First-principles data

## BP (F-43m), N solute atom at an P lattice site, coherent TB on (111),, rotational twin, charge state 0
r²SCAN (VASP) results
remark: not checked against measurements; no larger than its uncertainty
change in the fault energy per 1% of sites (of the P sites, estimated for a dilute random solution): 0.1 mJ/m²

## β-Ga₂O₃ (C2/m), Be_Ga, Ga site, CN = 4 (O), d_avg = 1.84 Å, M = 1 μB (q = 0), 0 μB (q = -1)
r2SCAN meta-GGA results
remark: from an extrapolated curve; such barriers missed their lab check, and real ones can be far lower
Marcus activation energy for electron capture by the defect in charge state 0: 0.75 eV

## Se-for-anion substituted P42/nmc ZrO₂, 3.12% of the anion sites, Zr₃₂O₆₂Se₂ cell at its equilibrium lattice parameters
r²SCAN+rVV10 results
remark: the tetragonal cell is distorted, and is tetragonal only on average
mean atomic charge of Zr from Bader analysis: 2.66 e
mean atomic charge of O from Bader analysis: -1.34 e
mean atomic charge of Se from Bader analysis: -1.00 e

## an interstitial N2 molecule in amorphous In-Ga oxide (In:Ga = 2:1), mean over sites beside voids
HSE06 (relaxed in HSE06) results
remark: a learned potential made the glass; not checked against measurements; a lower hop is often missed; one hop doesn't show how mobile it is
minimum energy barrier for one N₂ hop to another site at charge 0: 2.17 eV

## hydrogen interstitial (H_i) in a-In-Ga-Zn-O with In:Ga:Zn = 2:3:1, E_F at CBM, ½H₂ as reference state, 174-atom structure no. 2
DD-PBE0 results
remark: a learned potential made the glass; not checked against measurements
formation energy of a hydroxyl with two nearby trapped electrons at the most stable site in charge state -1: -0.50 eV

## bare GaAs(110), reaction Ga(CH3)3(g) → Ga(CH3)2* + CH3* (dissociative adsorption; Ga(CH3)2 goes to the Bi atom and CH3 to the Ga atom) at two bonded surface atoms (bare Ga and bare Bi), slab model with a 1.35 nm² lateral cell
transition-state theory on rev-vdW-DF2//r²SCAN+rVV10 results
remark: r2SCAN+rVV10 missed its lab check on barriers; a barrierless path may exist
lg(r/s⁻¹) per free surface site, gas → TS, 1 Torr, 400 °C: 0.5
lg(r/s⁻¹) per free surface site, gas → TS, 1 Torr, 550 °C: 0.4
lg(r/s⁻¹) per free surface site, gas → TS, 1 Torr, 700 °C: 0.4

## corundum (Al₂O₃), V_O-Mg_Al associate, spin magnetic moments of 0 and 1 μB in charge states +1 and 0, respectively
HSE06 + one-dimensional multiphonon theory results
remark: from an extrapolated curve; other routes probably dominate; such values missed their lab check badly, and real capture can be far faster
direct multiphonon electron capture cross-section at 300 K, charge state +1: 2e-21 cm²
direct multiphonon electron capture cross-section at 150 K, charge state +1: 9e-22 cm²
direct multiphonon electron capture cross-section at 450 K, charge state +1: 1.1e-20 cm²
C_n (300 K, direct multiphonon capture, defect charge q = +1 before capture): 3.7e-14 cm³/s
E_σ for electron capture near 300 K, initial charge state q = +1: 0.08 eV

## 0°-aligned GaS bilayer with one layer shifting laterally from AbbA BccB to AbbA CaaC registry, ε_biaxial = +2%, registry given bottom first, anions in caps
DFT-LDA results
remark: not checked against measurements
lattice constant (fixed at the monolayer value under this strain): 3.603 Å
change in electrostatic potential difference across the slab (vacuum above minus vacuum below): 34.1 mV
magnitude of ΔP_2D/2 on switching (out-of-plane dipole per unit area): 0.151 pC/m
energy barrier to lateral sliding of the layers: 15.43 meV per unit cell
sliding barrier per area ΔE/A: 1.373 meV Å⁻²
theoretical shear strength for interlayer slip: 340 MPa

## Si(100)-(2×1), with one Cl on each dimer atom, etch step (*Si)2(*SiCl)SnCl + Cl(g) → Sn-Cl-Si, with the radical bridging the two atoms whose bond has parted (Cl• breaking the Sn-Si back bond, from the Sn side; Sn in place of the reacting Si atom), 1.18 nm² cell
HSE06-D3(BJ)//r²SCAN+rVV10 results
remark: this method missed its lab check on barriers; a barrierless path may exist; its electronic state is in doubt; other bonds change too; semilocal DFT tends to lower or remove radicals' barriers; the saddle may be that of another motion
energy barrier referenced to an intermediate: 0.40 eV
reverse barrier from an intermediate: 1.21 eV
E_a,overall (largest rise from any state to a later one): 0.54 eV

## NH₂/NH-terminated β-Si₃N₄(10-10) (4.5 NH₂ nm⁻², 4.5 NH nm⁻²), band of the Si-N stretch of NH2 bonded to Si (mixed with the antisymmetric Si-N stretch of NH bonded to two Si; 4 modes per cell) at the reacting site before the step N-H* + Hf(NMe2)4 → N-Hf(NMe2)3* + HNMe2, computational cell 1.3 nm² in area
r²SCAN+rVV10 results
average length of the stretching bonds: 1.729 Å
longitudinal Cartesian force constant between the bonded atoms: 19.7 eV/Å²
portion of the band attributable to the stated motion: 73 %

## uncharged aqueous species [MoO(HPO₄)(H₂O)₄], distorted octahedral, singlet, ligand bound by 1 phosphoryl O, protonated at phosphoryl O; ligand, in any protonation state: phosphate
B3LYP-D4/C-PCM with no outer waters results
O–H bond length for the most positively charged H: 0.972 Å
E_ZPE: 343.6 kJ mol⁻¹
molybdenum coordination number (CN): 6

## glassy La₂O₃, reaction La-O + H2O → La-OH + H-O of one molecule with one La-O bond, at one 2.45 Å bond picked for a low transition state, with the attacked La bonded to 6 O, and the leaving O to 4 La at angles of 91°, 102° and 152° to the bond, with the molecule beside it, before it reacts
r²SCAN+rVV10 results
remark: a learned potential made the glass; other bonds change too
La···O separation of the attacked centre and the leaving atom: 2.54 Å
r(La_attacked–O_molecule): 2.87 Å
distance between the O of the molecule and the transferred H: 1.01 Å
distance of the transferred hydrogen atom from the leaving oxygen atom: 1.68 Å

## the reaction CH3CH(CH3)N* → CH3C(CH3)N* + H* on Al-terminated Ni2Al3(10-11)
rev-vdW-DF2 results
C-H bond length in the transition state (breaking bond): 1.60 Å
imaginary frequency of the transition state (magnitude, rigid slab): 614 cm-1
transition-state net Bader charge of the adsorbate: -1.64 e
ZPE correction to E_a,fwd: -0.16 eV

## F-covered AlN(0001) (3 F per 4 topmost Al), C atom (in C2H5; bonded to 2 H and C, and to Al of the surface) of reacted ZnEt2 (split into C2H5Zn (on F) and C2H5 (on Al)), adsorption density 1.00 nm⁻²
PBEsol ΔSCF on r²SCAN+rVV10 geometries results
remark: not checked against measurements; the slab has an unscreened polarization field; other products may be lower
C 1s binding energy shift referenced to C bonded to 2 H, C and Zn in gaseous diethylzinc: -0.55 eV

## SiO₂ on polar 4H-SiC surfaces, C atom (bonded to 1 C at 1.56 Å and 3 Si at 1.91 to 1.94 Å; 1.7 Å from the defect's centre; 6.3 Å into the 4H-SiC from the interface at the Si face (0001) of 4H-SiC) at a Si vacancy (charge +1; spin moment 1 μB; 5.8 Å into the 4H-SiC from the interface at the Si face (0001) of 4H-SiC) in a stack
r²SCAN ΔSCF on HSE06 geometries results
remark: atoms' shifts narrowly missed their lab check; one small model of the interface; the mean of any spin-split line; atoms move off their sites
C 1s core-level shift (CLS) referenced to the same atom in the defect-free cell: 1.07 eV

## oxygen interstitial near the interface between orthorhombic Hf₀.₅Zr₀.₅O₂(100) and amorphous Al₂O₃, 0.6 Å into the orthorhombic Hf0.5Zr0.5O2 from interface 1, bonded to 1 Hf + 1 O + 1 Zr at charge 0, bonded to 2 Al + 1 Hf + 1 Zr at charge -2
HSE06 hybrid DFT results
remark: one site in one model; the defect moves or rebonds away from this site; its depth differs with its charge; this method missed its lab check
trap energy above the o-Hf₀.₅Zr₀.₅O₂ valence band maximum, 0/-2 transition: 2.53 eV
ε(0/-2) below the CBM of orthorhombic Hf₀.₅Zr₀.₅O₂: 3.04 eV
E_t − E_v (0/-2), a-Al₂O₃: 2.21 eV
trap level (0/-2) below E_C of a-Al₂O₃: 3.23 eV

## 4H-CSi, N_C-Ga_Si associate, 4H polytype, charge 0, on the Si site with 4 C at 1.89 to 1.90 Å and the C site with 4 Si at 1.88 to 1.90 Å, atom: N with 3 Si at 1.85 Å and 1 Ga at 2.09 Å, part of the defect
r²SCAN ΔSCF results
remark: such values missed their lab check
ΔE_B(N 1s) relative to N_C (q = +1): -0.94 eV
initial-state contribution to the N 1s core-level shift relative to substitutional N on the C site in charge state +1: -0.97 eV
final-state screening term in ΔE_B(N 1s) relative to N_C(q = +1): 0.03 eV

## amorphous In-Ga-Zn oxide (In:Ga:Zn = 5:1:6), O atom (bonded to 3 In and 1 Ga; 2.86 Å from the defect) at an O vacancy holding two H (charge 0; as one H on metal and a hydroxyl; the missing O was bonded to 2 In and 1 Ga; nearest metals Ga at 1.9 Å, In at 2.3 Å, In at 2.5 Å, Zn at 3.2 Å and Zn at 3.8 Å)
r2SCAN meta-GGA results
remark: not checked against measurements; a learned potential made the glass; it may ionize in a larger cell; with the core hole its sign may differ
initial-state O 1s core-level shift (CLS) from the mean O binding energy in the defect-free film: 0.14 eV
initial-state oxygen 1s core-electron binding energy minus that of the same atom without the defect: 0.07 eV

## formation of RhH₂F(CO)₃ from RhH(CO)₃ and HF by gas-phase oxidative addition
PW6B95-D3(BJ)//ωB97X-D3(BJ) results
remark: the same calculation in ωB97M-V missed its lab check on transition metals' reaction enthalpies
ΔH_rxn at 298 K: 63.0 kJ mol⁻¹

## bare (10-10) surface of GaN, etch step CCl4(g) → CCl3 (on 2 Ga) + Cl (on 1 Ga), where the CCl3 is held only through its Cl, with no bond from its C to the surface (CCl4 breaking its C-Cl bond), simulation box with 0.99 nm² in-plane area
transition-state theory on HSE06-D3(BJ)//r²SCAN+rVV10 results
remark: not checked against measurements; a structure isn't fully relaxed; the path was followed in a higher electronic state
common logarithm of the rate in s⁻¹ per empty site for crossing the barrier from the gas at 1 Torr and 250 °C: 2.8
common logarithm of the rate in s⁻¹ per empty site for crossing the barrier from the gas at 1 Torr and 600 °C: 2.6
common logarithm of the rate coefficient in s⁻¹ for crossing the barrier from the adsorbed state at 25 °C: 1.0
common logarithm of the rate coefficient in s⁻¹ for crossing the barrier from the adsorbed state at 250 °C: 6.1
common logarithm of the rate coefficient in s⁻¹ for crossing the barrier from the adsorbed state at 600 °C: 8.8

## GaP (F-43m), In_Ga at the P core of the perfect 60° dislocation, Burgers vector 1/2⟨110⟩, line along ⟨110⟩, glide plane (111), core structure: glide set, with a 5/7 ring and a single period, one defect per 15.4 Å of line
r2SCAN meta-GGA results
remark: this method missed its lab check in Si
dislocation binding energy for a Fermi level 0.38 eV above the valence band maximum, positive if attractive: 0.56 eV
dislocation binding energy for a Fermi level 1.11 eV above the valence band maximum, positive if attractive: 0.56 eV

## amorphous gallium zinc oxide with an atomic Ga:Zn ratio of 2:1, O atom (neighbours Ga at 1.90 Å (which has 5 O), Zn at 1.99 Å (4 O), Zn at 2.01 Å (4 O), Zn at 2.03 Å (4 O)), defect-free, melt-quenched sample 6, broadened by 1 eV, energy scale aligned to the experimental peak of ZnO
r²SCAN with half a core hole results
remark: not checked against measurements; a learned potential made the glass
O K-edge σ_abs at peak 1 of 2: 1.29 Mb
absolute height of the 2nd of 2 peaks in the oxygen K-edge absorption spectrum: 0.73 Mb

## non-crystalline InGaZnO₄, Zn atom (bonded to 5 O; 3.72 Å from the defect) at an O vacancy with one H 3.4 Å away (charge -1; as H on metal; the missing O was bonded to 3 In and 1 Ga; the metals nearest to the vacant site are Ga at 1.5 Å, Zn at 1.9 Å, Ga at 2.2 Å, Zn at 3.2 Å and Ga at 3.3 Å)
HSE06 on r²SCAN geometries results
remark: such values missed their lab check; a learned potential made the glass; metals trap two of the electrons, and in HSE06 such forms are almost never as stable as charge +1
C_Q (e²qQ/h) of ⁶⁷Zn: 4.2 MHz

## aqueous cleavage of the Si-O bond of Si(OH)2-O in the ring Si(OH)2O(SiH2O)3 (a cluster model of SiO2) by HF2⁻ with NH4⁺, associative mechanism, 3 additional explicit waters, preformed etchant complex at 1 mol/L
ωB97M-V/SMD//B3LYP-D4 results
remark: this method missed its lab check
E_elec(PC) rel. to isolated reactants: -58.7 kJ mol⁻¹

## SiO₂ (amorphous, surface OH: 4.1 nm⁻²), band of the skeletal bend at N bonded to two C and Si (mixed with the skeletal bend at Si bonded to two C, N and O; one mode per cell) at the reacting site after the step O-H* + SiMe3(NEt2) → O-SiMe2(NEt2)* + CH4, computational cell 1.5 nm² in area
r²SCAN+rVV10 results
remark: one small patch, and a learned potential made the glass; the product may have lower forms
portion of the band attributable to the stated motion: 36 %

## Pca2_1 ZrO₂ (111) slab in vacuum (6 cation layers), polar axis c, with 1 × (OH⁻ added on the positive face and H⁺ added on the negative face), doped with 1 Ge for Zr per 46 Å² cell, dopants in the outermost cation layer at the polarization's positive face
r²SCAN on r²SCAN+rVV10 geometries results
remark: the same calculation in r2SCAN+rVV10 missed its lab check
segregation energy of Ge from the film's middle, negative if favorable: -0.585 eV per Ge

## initially bare Ru(10-10), after adsorbing 2.2 S per nm², 0.92 nm² cell
r²SCAN+rVV10 results
remark: r2SCAN+rVV10's magnetism here may be an artefact
number of severed backbonds in the slab cell: 0

## Co(CO)₄* → Co(CO)₃* + CO* on C₂H₅-precovered (3.3 nm⁻²) Al/Co-terminated CoAl(110), slab area 0.91 × 10⁻¹⁴ cm² per cell
harmonic transition-state theory on optB88-vdW//rev-vdW-DF2 results
remark: the same calculation in rev-vdW-DF2 missed its lab check on clean surfaces' barriers; it may split as it lands; the barrier may be too high, as the path starts above the reactants' lowest state; may be too fast, as any rise to the separated fragments isn't counted
log10(k_1/s⁻¹), forward step, T = 200 °C: 3.6
log10(k_1/s⁻¹), forward step, T = 300 °C: 5.1
log10(k_1/s⁻¹), forward step, T = 400 °C: 6.2

## vacancy-compensated Ba-doped ZrO₂ (monoclinic, P21/c) with 6.25% Ba on cation sites and 3.12% vacancies on O sites, polar-phase (001) in-plane lattice, ε_∥ = -2%, this phase in its lowest-energy epitaxial orientation, single quasirandom Zr₃₀Ba₂O₆₂ supercell
DFT-LDA results
remark: not checked against measurements
energy relative to the polar o-phase (Pca2_1) film: -5.8 meV per formula unit

## SiH₃SiH₂SiH₂ on Co/Si-terminated CoSi(100) with 1.3 iPr-amd nm⁻² preadsorbed, 1.56 nm² cell, iPr-amd: N,N'-diisopropylacetamidinate
optB88-vdW//rev-vdW-DF2 results
remark: the same calculation in rev-vdW-DF2 missed its lab check on clean surfaces
formation energy relative to SiH₄(g) and H₂(g): -2.44 eV

## ZnF2(110), ligand transfer F* + Hacac → acac* + HF, which hands acac to a top Zn atom (originally bonded to 5 F), 1.65 nm² cell
RPBE//r²SCAN+rVV10 results
remark: r2SCAN+rVV10 missed its lab check on barriers; a lower path may exist; the product has a lower form
overall activation barrier including product desorption (maximum energy increase from any state to a subsequent one): 1.12 eV

## In-Ga-Zn oxide (amorphous, 1:2:1 metal atomic ratio), O atom (neighbours Ga at 1.84 Å (which has 4 O), Ga at 1.90 Å (5 O), In at 2.39 Å (5 O)), quenched sample no. 6, free of defects
r2SCAN meta-GGA results
remark: not checked against measurements; a learned potential made the glass
initial-state O 1s core-level shift (CLS) from the mean O binding energy in the defect-free film: -0.12 eV